| Formula | Symmetry | Case | Theory | Remark | Surface formation energy [J m⁻²] |
|---|---|---|---|---|---|
| (0001)-oriented trigonal Lu3Hf13AsTe31 surface | P3m1, trigonal | - | r²SCAN | - | 0.05 |
| (1 0 0)-oriented monoclinic Ir2Ge5 surface | C2/c, monoclinic | - | r²SCAN | - | 0.79 |
| (0 0 1)-oriented orthorhombic Tc3Co surface | Pmm2, orthorhombic | - | r²SCAN | - | 2.58 |
| KSc3O5 | Pnma | (103) surface | r2SCAN+rVV10 | - | 1.02 |
| (2 1 1)-oriented cubic Sc3WRu4 surface | Im-3m, cubic | - | r²SCAN | - | 2.47 |
| (0 2 1)-oriented monoclinic Ag2BiBrF4 surface | C2/m, monoclinic | - | r²SCAN | - | 0.37 |
| Sc4Zr2Ti3Al19 | Pmmm | (117) surface | r²SCAN | - | 1.49 |
| (1 1 1)-oriented orthorhombic Tl2Cd3ZnO4(BO3)2 surface | Pbam, orthorhombic | - | r²SCAN | - | 0.82 |
| Li3Sr2Bi | R-3m | (21-31) surface | r2SCAN+rVV10 | - | 0.51 |
| CaYAlO4 | I4mm | (001) surface | r²SCAN | may be polar | 1.59 |
| (01-12)-oriented rhombohedral TaCo surface | R-3m, rhombohedral | - | r²SCAN | - | 2.97 |
| (1 1 -1)-oriented monoclinic V7Mn6Fe2 surface | P2/m, monoclinic | - | r²SCAN | - | 2.26 |
| Ca2GeO4 | Pnma | (121) surface | r²SCAN | - | 1.11 |
| W2NiRu | I4/mmm | (112) surface, no spin | r²SCAN | - | 2.90 |
| Zr8O3N2 | C2/m | (110) surface | r²SCAN | - | 1.85 |
| (10-10)-oriented trigonal Nb9O surface | P-3m1, trigonal | - | r²SCAN | - | 2.18 |
| (1 0 1)-oriented monoclinic La5BiTi6Sb6O36 surface | C2, monoclinic | - | r²SCAN | may be polar | 1.28 |
| (1 0 0)-oriented monoclinic MgCdZn3O5 surface | P2_1/c, monoclinic | - | r²SCAN | - | 0.78 |
| SrLaScHfO6 | Pc | (100) surface | r²SCAN | - | 1.35 |
| (1 0 0)-oriented cubic CaFe3Ti4O12 surface | Im-3, cubic | - | r²SCAN | - | 2.34 |
| (1 0 -2)-oriented triclinic InAs3O9 surface | P-1, triclinic | - | r²SCAN | - | 0.52 |
| (1 0 2)-oriented orthorhombic TmZrGe4 surface | Amm2, orthorhombic | another cut of the same face | r²SCAN | - | 1.15 |
| (2-1-13)-oriented rhombohedral Mg2ScSbO6 surface | R-3, rhombohedral | - | r²SCAN | - | 1.54 |
| (1 0 0)-oriented monoclinic MgSc8(SH)6Se2S8 surface | C2, monoclinic | - | r²SCAN | - | 0.42 |